First-principles data

compound, symmetry, system, theory, remark, result
wurtzite-type ZnO containing Al at 12.5% of cation sites and charge-balancing cation vacancies at 6.25% of cation sites, -, "stress-free, one quasi-random Zn39Al6O48 cell", HSE06 hybrid DFT, not checked against measurements, static permittivity perpendicular to c (at fixed strain) 7.89; static permittivity along c (at fixed strain) 9.52
wurtzite aluminum nitride, -, "Ge_N, net spin 1 μB at charge +4 and 2 μB at charge +3", r2SCAN meta-GGA, "one charge is never the lowest (negative U); an unsure charge correction; such barriers missed their lab check, and real ones can be far lower", classical capture barrier from the configuration-coordinate curves (hole capture at charge +3) 0.24 eV
reaction AlCl(NH2)(g) → Al(NH2)(g) + Cl(g), -, -, ωB97M-V//ωB97X-D3(BJ), not checked against measurements, bond dissociation energy at 0 K 3.16 eV
clean Si0.5Ge0.5(001)-2×1, -, "band of the antisymmetric As-H stretch of AsH2 bonded to Si (one mode per cell) at the reacting site after the step AsH3(g) → AsH2* + H* (at the two atoms of one dimer (bare Si and bare Si)), 2.5 nm² cell", r2SCAN+rVV10, the product may have lower forms, mean length of the stretching bonds 1.525 Å; Cartesian force constant between the bond's two atoms (along the bond) 16.4 eV/Å²
the reaction CH2CHCH* → CH2CHC* + H* on Ru(0001), -, -, RPBE//rev-vdW-DF2, -, activation barrier from the adsorbed reactant 0.23 eV
unsupported 8-cation-layer ZrO2 (110) slab cleaved from the monoclinic P21/c phase, -, with 1 × (O replaced by NH) on each face per 39 Å² cell, r2SCAN+rVV10, not checked against measurements, "mean bond length in cation layer 1 (counted from the surface, mean of both faces) 2.091 Å; mean bond length in cation layer 2 (counted from the surface, mean of both faces) 2.143 Å; mean bond length in cation layer 3 (counted from the surface, mean of both faces) 2.136 Å; mean bond length in cation layer 4 (counted from the surface, mean of both faces) 2.139 Å"
amorphous oxide with a metal composition of In:Ga:Zn = 2:1:1, -, "In atom (bonded to 5 O at 2.03 to 2.22 Å), defect-free, quenched sample 3", r2SCAN meta-GGA, "such values missed their lab check, which had only other elements; a learned potential made the glass", quadrupole coupling C_Q of ¹¹⁵In 239 MHz; field-gradient asymmetry η 0.79
Al3Sc, Pm-3m, Sc vacancy, r2SCAN meta-GGA, this method missed its lab check on diffusion in compounds, effective formation energy (stoichiometric crystal at 300 °C) 1.27 eV
tetragonal (P42/nmc) HfO2 with Y on 6.25% of the cation sites and compensating vacancies on 1.56% of the O sites, -, "clamped to the polar phase's (111) plane at -3% biaxial strain, in its own lowest orientation, one quasi-random Hf30Y2O63 cell", r2SCAN+rVV10, "the tetragonal cell is distorted, and is tetragonal only on average", mean Born effective charge of Y 3.96 e; mean Born effective charge of Hf 5.04 e; mean Born effective charge of O -2.53 e
amorphous In-Ga-Zn oxide (In:Ga:Zn = 3:2:1), -, "H atom (neighbours In at 1.79 Å (which has 4 O); nearest O at 2.69 and 2.86 Å) at an O vacancy holding one H (charge -1; as H on metal; the missing O was bonded to 2 In, 1 Ga and 1 Zn; nearest metals Ga at 2.1 Å, In at 2.1 Å, Zn at 2.4 Å, In at 2.5 Å and In at 3.6 Å)", HSE06 on r2SCAN geometries, "such values missed their lab check, which had only other elements; a learned potential made the glass; metals trap two of the electrons, and in HSE06 such forms are almost never as stable as charge +1; includes a lasting rearrangement of the glass", quadrupole coupling C_Q of ²H 0.055 MHz; field-gradient asymmetry η 0.02
the reaction CH3C(CH)NC* + O* → CH3C(C)NC* + OH* on Ni(111), -, -, optB88-vdW//rev-vdW-DF2, the same calculation in rev-vdW-DF2 missed its lab check, activation barrier from the separately adsorbed reactants 1.23 eV
zinc blende boron arsenide, -, "Ru_B, with the pure elements as reservoirs", rev-vdW-DF2 with HSE06 band edges, not checked against measurements, formation energy with Fermi level in mid gap 3.01 eV; most stable charge with Fermi level in mid gap 1 e
CaNi2P2, #139, r2SCAN structure, r2SCAN meta-GGA, -, mean Fermi velocity 5.49 ×10⁵ m/s
interstitial O2 in amorphous In-Ga-O (In:Ga = 2:1), -, "at a site beside a void where it rests at charge 0 as a triplet O2 molecule, with O bonded to no metal, and O bonded to no metal", r2SCAN meta-GGA, "a learned potential made the glass; not checked against measurements, and a related check on crystals missed; one site in one model; includes a lasting rearrangement of the glass", transition level below conduction band (0/-2) 0.07 eV; transition level below conduction band (-1/-2) 0.27 eV
Mo(111) with adsorbed SiH3OC(CH3)(CHC(CH3)(O)), -, -, rev-vdW-DF2, "a lower, chelated state may have been missed", O-Si bond length within the adsorbate 1.76 Å; longest Si-H bond length within the adsorbate 1.81 Å
amorphous In-Ga-Zn oxide (In:Ga:Zn = 1:2:1), -, "In atom (bonded to 4 O and 1 H; to 5 O without the defect; 1.92 Å from the defect) at an O vacancy holding one H (charge +1; as H on metal; the missing O was bonded to 1 In, 2 Ga and 1 Zn; nearest metals Ga at 1.8 Å, Ga at 2.1 Å, In at 2.2 Å, Zn at 2.4 Å and Zn at 3.6 Å)", LAK on r2SCAN geometries, "such values missed their lab check, which had only other elements; a learned potential made the glass", quadrupole coupling C_Q of ¹¹⁵In 315 MHz
the reaction SiH2I2* → SiH2I* + I* on Ni-terminated δ-Ni2Si(100) (axes b < a < c), -, -, r2SCAN+rVV10//rev-vdW-DF2, not checked against measurements; an adsorbate has partly split; a pose with a barely broken bond is lower, reaction energy (each species adsorbed separately) -1.24 eV
gaseous N2, -, name: nitrogen, ωB97M-V//ωB97X-D3(BJ), -, N 2p share of the orbital emptied by vertical ionization 62 %; N 2s share of the orbital emptied by vertical ionization 32 %; share of the orbital emptied by vertical ionization that lies outside the free atoms' occupied shells 6 %; root-mean-square radius of the orbital emptied by vertical ionization 1.2 Å
pseudomorphic Zn on Al(110), -, -, DFT (PBEsol), "the same calculation in r2SCAN+rVV10 missed its lab check on wetting; two layers have merged into one denser, buckled layer", energy per atom to add monolayer 3 from the unstrained bulk metal -0.09 eV
the reaction cyclo[CCHCHCHCH]* → CHCHCHCHC* on Ir(111), -, -, optB88-vdW//rev-vdW-DF2, not checked against measurements, reaction energy (each species adsorbed separately) -0.73 eV
amorphous HfO2 with 6.7 OH per nm², -, "reaction [C5H13O2Si]* + Ru(EtCp)2 → EtCp* + [C5H13O2Si]Ru(EtCp)* (Ru(EtCp)2 = bis(ethylcyclopentadienyl)ruthenium) at a full inhibitor layer of trimethoxy(propyl)silane (bound by Si(nPr)(OMe)3 + H* → SiC5H13O2* + CH4O; 2.5 per nm²), 1.19 nm² cell, gas at 10 Pa", transition-state theory on optB88-vdW//r2SCAN+rVV10, "not checked against measurements; from a constrained structure, not a true saddle; one patch of a glass that a learned potential made; with estimated vibrations", log10 of the rate constant of the reaction from the adsorbed state in s⁻¹ (250 °C) -35.7
clean Co(0001), -, "C atom (in C6H5S; bonded to H and 2 C, and to Co of the surface; C-C 1.43 to 1.44 Å, C-surface Co 2.32 Å; one of 2 alike) of reacted PhSH (split into C6H5S (on Co) and H (on Co)), coverage 1.19 per nm²", r2SCAN+rVV10, other products may be lower, bond length C-H 1.09 Å; height above the adsorbate-free surface's top heavy atom 2.0 Å
amorphous phase of Ni5Al3, -, melt-quenched, r2SCAN on PBEsol geometries, a learned potential made the glass, rough share of the projected density of states at the Fermi level (on Ni) 95 %; rough share of the projected density of states at the Fermi level (on Al) 5 %
rhodium silicide (RhSi), #62, "free-standing (010) slab, 0.31 nm thick,, 2 atomic layers", PBEsol on rescaled r2SCAN geometries, this method missed its lab check on elements' work functions, work function 4.93 eV